Simulation summary

Calculations on KP7 (Pbcm) with r2SCAN+rVV10 yield a closest P–P contact distance of 2.14 Å and a K–P nearest-neighbor distance of 3.43 Å. Calculations on La2NiC4 (Ibam) with r2SCAN meta-GGA yield a closest C–C contact distance of 1.33 Å, a Ni–C nearest-neighbor distance of 2.02 Å and a La–C nearest-neighbor distance of 2.57 Å. With r2SCAN meta-GGA, we obtain for Ca2InRuO6 (No. 12) a Ru–O nearest-neighbor distance of 1.95 Å, an In–O nearest-neighbor distance of 2.13 Å and a Ca–O nearest-neighbor distance of 2.31 Å. Calculations on W3CoB3 (No. 63) with r2SCAN meta-GGA yield a closest B–B contact distance of 1.90 Å, a Co–B nearest-neighbor distance of 2.05 Å and a W–B nearest-neighbor distance of 2.31 Å. Calculations on Li2YSc3S6 (C2/m) with r2SCAN meta-GGA yield a Sc–S nearest-neighbor distance of 2.58 Å, a Li–S nearest-neighbor distance of 2.65 Å and an Y–S nearest-neighbor distance of 2.70 Å. With r2SCAN meta-GGA, we obtain for AcAg3Sc4O12 (No. 204) an Ag–O nearest-neighbor distance of 2.03 Å, a Sc–O nearest-neighbor distance of 2.11 Å and an Ac–O nearest-neighbor distance of 2.74 Å. Calculations on CaNiPt (No. 74) with r2SCAN meta-GGA yield a closest Ni–Ni contact distance of 2.54 Å, a Ni–Pt nearest-neighbor distance of 2.60 Å and a Ca–Ni nearest-neighbor distance of 2.99 Å. With r2SCAN+rVV10, we obtain for PtP2Br8 (No. 12) a P–Br nearest-neighbor distance of 2.19 Å, a Pt–P nearest-neighbor distance of 2.28 Å and a Pt–Br nearest-neighbor distance of 2.44 Å. With r2SCAN+U+rVV10, we obtain for CsKCuBr4 (No. 11) a Cu–Br nearest-neighbor distance of 2.37 Å, a K–Br nearest-neighbor distance of 3.26 Å and a Cs–Br nearest-neighbor distance of 3.56 Å. Calculations on Mn2Fe4Ga2C (No. 123) with r2SCAN meta-GGA yield a Fe–C nearest-neighbor distance of 1.92 Å, a Mn–C nearest-neighbor distance of 2.01 Å, a closest Fe–Fe contact distance of 2.48 Å and a Fe–Ga nearest-neighbor distance of 2.56 Å. Calculations on Ca6InGa (I4/mmm) with r2SCAN meta-GGA yield a Ca–Ga nearest-neighbor distance of 3.24 Å, a Ca–In nearest-neighbor distance of 3.24 Å and a closest Ca–Ca contact distance of 3.62 Å. Calculations on Mn4CoNi3Ge4 (No. 6) with r2SCAN meta-GGA yield a Co–Ge nearest-neighbor distance of 2.33 Å, a Ni–Ge nearest-neighbor distance of 2.33 Å and a Mn–Ge nearest-neighbor distance of 2.56 Å.